- Si(001)-(2×1):H with a single C atom directly beneath the reaction site, reaction SiCl2(g) + H* → SiHCl2* (insertion in a surface bond) at a surface Si atom, 2.36 nm² slab cell: rev-vdW-DF2//r2SCAN+rVV10 (remark: not checked against measurements) E_ads before reaction (negative = bound) -0.47 eV, ΔE_rxn from the separated reactants to the product -1.64 eV
- isolated neutral Al–Hg atom pair, pair energy minus the sum of the isolated-atom energies, lowest state found: scalar-relativistic Hartree-Fock (remark: not checked against measurements) E_int at R = 0.25 Å 9766.8 eV, E_int at R = 0.3 Å 6267.8 eV, E_int at R = 0.35 Å 4229.4 eV, E_int at R = 0.4 Å 2956.8 eV, E_int at R = 0.45 Å 2112.0 eV, E_int at R = 0.5 Å 1534.9 eV
- cobalt disilicide (Fm-3m), freestanding 1.13 nm thick membrane with (110) surface orientation, made, d = 6 ML, current parallel to [1-10], T = 300 K: r2SCAN (remark: not checked against measurements) width-normalized ballistic conductance 9.45 G₀/nm, ballistic conductance normalised to cross-sectional area 0.649 ×10¹⁵ S/m², per-area ballistic conductance ratio (G/A)/(G/A)_bulk 0.813, ratio of electrical conductivity to that of the bulk for a common constant relaxation time 0.631
- bond scission of adsorbed MoOI that gives MoO* and I* on molybdenum (321): harmonic transition-state theory on RPBE//rev-vdW-DF2 (remark: an earlier saddle may be higher) log₁₀ of the forward rate constant kf (s⁻¹) at 200 °C 11.3, log₁₀ of the forward rate constant kf (s⁻¹) at 300 °C 11.5, log₁₀ of the forward rate constant kf (s⁻¹) at 400 °C 11.5, 300 °C reverse rate constant per site at unit coverages, log10(k/s⁻¹) 10.9
- Mn substituting for Al at the (211) twin boundary in θ-CuAl2, 2.71 solute atoms per nm²: r2SCAN + Landauer transport (remark: this method missed its lab check on pure metals' clean boundaries; may include another fault beside the boundary; what a magnetic solute adds depends strongly on the functional; may not be converged) spin-up RA product 2.42 fΩ m², AR_↓ 2.08 fΩ m²
- amorphous InGaZnO4 of low density (4.75 g/cm³), nearest metal to an H on metal at interstitial H (charge -1): r2SCAN ΔSCF (remark: not checked against measurements; a learned potential made the glass; without the cell's charged background, about 0.2 eV higher per unit of positive charge; some sites aren't minima in HSE06; some sites include a lasting rearrangement of the glass; most sites probably have a lower form) lowest shift in In 3d core-electron binding energy (ΔCEBE) among 10 indium sites, measured from the indium mean in the defect-free film -0.59 eV, In 3d binding energy minus its mean over In atoms in the defect-free film, highest of 10 sites where the atom in question is In 0.47 eV, In 3d XPS binding energy shift from the indium average of the defect-free film, mean of the 6 sites coordinated to 4 O and 1 H -0.22 eV, In 3d XPS binding energy shift from the indium average of the defect-free film, mean of the 3 sites coordinated to 5 O and 1 H -0.11 eV
- isolated slab with 6 metal-atom layers built from bulk P21/c ZrO2 in the (-111) orientation, with 2 adsorbed H2O per face in a 44 Å² surface unit cell: one-shot HSE06 on r2SCAN+rVV10 orbitals and geometries (remark: not checked against measurements; sensitive to the arrangement of H; the k-mesh can miss a band edge) average ionization potential of the two surfaces 7.34 eV, E_vac − E_CBM averaged over both faces 1.98 eV, calculated Eg (counting any surface states) 5.37 eV
- gas-phase dissociation Mo(CO)2(PMe3)⁻ → Mo(CO)(PMe3)⁻ + CO: ωB97M-V//ωB97X-D3(BJ) (remark: not checked against measurements; far from the other functionals; a ground state's spin is unsure; spin-contaminated) energy change on dissociation at 0 K 2.52 eV